Simulation summary

Q: What does r2SCAN give for ScCu2GaO4 [P-3m1]?
A: The calculated min. direct gap is 2.057 eV.